Computed values

Within GW (G₀W₀@PBE), ordered AlP0.5As0.5 (space group R3m, rhombohedral) is found to have a calculated band gap of 2.05 eV.
W2MoSi6 (space group C222) (-2.4% biaxial strain in the (100) plane) was studied in HSE06, where its calculated band gap equals 0.26 eV.
Within LDA, a two-dimensional crystal of ordered GeTe0.5Se0.5 (ε = +2% along the shortest lattice translation, zero transverse strain) (remark: doubtful: the k-points may have missed a band edge, or a crossing of bands) is found to have a calculated band gap of 0.96 eV.
Within HSE06, bismuth ferrite (space group R3c, rhombohedral) (magnetic moments reversed on every other (0001) plane) is found to have a calculated band gap of 3.39 eV.